Calculated properties

r²SCAN run on B (interstitial) at a grain boundary in NiAl (CsCl prototype, symmetric tilt, Σ5 (310)[001]), 3.86 solute atoms per nm² finished: nearest-neighbour B–Ni spacing (minimum) = 2.06 Å, nearest-neighbour B–Al spacing (minimum) = 2.32 Å, grain boundary expansion relative to the clean boundary, measured along the boundary normal = 0.15 Å
r²SCAN run on cubic Ni3 Si1 in #221, B interstitial migration, at the highest saddle for diffusion in three dimensions, B next to 4 Ni finished: nearest B–Ni separation = 1.76 Å, distance from B to the nearest ideal Ni lattice site = 1.24 Å, jump length λ of the boron atom = 1.90 Å